Simulation summary

compound & system & functional & remark & result \\
\hline
OH-terminated amorphous SiO$_2$ (4.1 OH nm⁻²) & band of the bend of OH bonded to Si (the highest in wavenumber of 4 such; one mode per cell), cell area 1.5 nm² & r²SCAN+rVV10 & not checked against measurements; one small patch, and a learned potential made the glass & IR band intensity per simulation cell (electric field along the surface normal) 30 km/mol \\
bare Si(100), with buckled dimers (p(2×2)) & band of the C-C stretch of CH3 bonded to C (one mode per cell) at the reacting site after the step Hf(NEtMe)4 → Hf(NEtMe)3* + NEtMe*, 1.2 nm² cell & r²SCAN+rVV10 & not checked against measurements; this method's intensities are noisy on Si and Ge, and weak ones by twofold or more; the product may have lower forms & IR band intensity per simulation cell (electric field along the surface normal) 1.5 km/mol \\
(0001)-oriented β-Si$_3$N$_4$ with 6.0 NH$_2$ and 6.0 NH surface species per nm² & band of the scissor of NH2 bonded to Hf and Si (3 modes per cell) at the reacting site before the step N-HfCl3* + NH3 → N-HfCl2(NH2)* + HCl (earlier: HfCl4 binds at N-H and loses Cl as HCl), cell area 1.5 nm² & r²SCAN+rVV10 & not checked against measurements & IR band intensity per simulation cell (electric field along the surface normal) 30 km/mol \\
hydroxylated (0001) surface of α-Al$_2$O$_3$ at a bridging OH coverage of 15.3 nm⁻² & band of the Mo-Cl stretch of Cl bonded to Mo (2 modes per cell) at the reacting site after the step O-H* + MoCl5 → O-MoCl4* + HCl, cell area 1.4 nm² & rev-vdW-DF2 & not checked against measurements; the product may have lower forms; less sure, as it couples to atoms that were held & IR band intensity per simulation cell (electric field along the surface normal) 23 km/mol \\
hydroxylated ($\bar{1}$11) surface of monoclinic HfO$_2$ with 2.3 terminal OH/nm² and 2.3 bridging OH/nm² & band of the Hf-O stretch of OH bonded to two Hf (mixed with the skeletal bend at Hf bonded to two Cl and four O; one mode per cell) at the reacting site after the step O-HfCl3* + H2O → O-HfCl2(OH)* + HCl (earlier: HfCl4 binds at O-H and loses Cl as HCl), cell area 1.3 nm² & DFT (PBEsol) & not checked against measurements; the product may have lower forms; less sure, as it couples to atoms that were held; rough, from few k-points & in-plane infrared intensity I$_x$ + I$_y$ per cell 120 km/mol \\
H–Ge(110) (one Ge–H bond per surface Ge) & band of the bend of GeH bonded to three Ge (24 modes per cell), cell area 1.4 nm² & rev-vdW-DF2 & not checked against measurements & IR band intensity per simulation cell (electric field along the surface normal) 18 km/mol \\
H-covered 4H-SiC(0001) & band of the Si-H stretch of SiH bonded to three C (one mode per cell) at the reacting site before the step SiH3(g) + H* → SiH4(g) (at a surface Si atom), cell area 1.0 nm² & rev-vdW-DF2 & not checked against measurements & IR band intensity per simulation cell (electric field along the surface normal) 15 km/mol \\